DFT results

LiBa₂O₂Br (space group I4/mmm) was studied in r2SCAN+rVV10, where its volume equals 22.2 Å³/atom. RbVCl3 (space group P63/mmc) was studied in PBE+U, where its formation energy equals -1.85 eV/atom. K₂FeSiO₄ (space group I-4) was studied in r2SCAN+rVV10, where its formation energy equals -2.23 eV/atom. Within PBE, PrOs3B2 (space group P6/mmm) is found to have a shear modulus of 120 GPa and a Young's modulus of 311 GPa.